PBEsol ΔSCF on r2SCAN+rVV10 geometries run on amorphous SiO2 after drying, with 1.4 free OH/nm² and exposed, strained Si centers, surface Si atom (bonded to 3 O, and to C of the adsorbate; 1.3 Å below the adsorbate-free surface's top heavy atom) beside reacted CO (inserted into a surface Si-O bond), coverage 0.69 per nm² (remark: its lab check passed, but had no case like this; one small patch, and a learned potential made the glass; the surface is metastable, as it has a lower form; other products may be lower) finished: EB(Si 2p3/2) (adsorbate-free surface E_vac = 0, calibrated to one experimental line) = 108.59 eV, silicon 2p3/2 core-electron binding energy shift (ΔCEBE) from the same level in the substrate = 0.02 eV
PBEsol ΔSCF on r2SCAN+rVV10 geometries run on F–Si(100)(2×1) with one Si–F bond per dimer atom, surface Si atom (bonded to H and 3 Si; 1.5 Å below the adsorbate-free surface's top heavy atom) beside reacted SiHMe3 (split into C3H9FSi (with F from the slab, with no bond to the surface) and H (on Si)), coverage 0.85 per nm² (remark: its lab check passed, but had no case like this; other products may be lower) finished: EB(Si 2p3/2) (adsorbate-free surface E_vac = 0, calibrated to one experimental line) = 105.75 eV, silicon 2p3/2 core-electron binding energy shift (ΔCEBE) from the same level in the substrate = 0.11 eV